Calculated properties

Q: What does PET-OMat-S (machine-learned potential) give for Ba4Zn2BiSb3 in Cm, monoclinic?
A: The transverse speed of sound in a polycrystal is 1.615 km/s and the elastic Debye temperature is 159.5 K.

Task: estimate the GGA-PBEsol result for the (100) surface of HoRu2Si2 in I4/mmm (4.1 Å film).
Answer: calculated band gap 0.00 eV

Task: estimate the HISS result for a (010)-oriented surface of RbLiCdS2 in C2/m, monoclinic (8.4 Å film) (remark: doubtful: it includes the strain energy of another functional's geometry).
Answer: surface energy 0.43 J/m2

Task: estimate the r²SCAN+D3(BJ)-ATM result for Zr4Au4AlGa3 in P-43m, cubic.
Answer: electron effective mass 0.44 m_e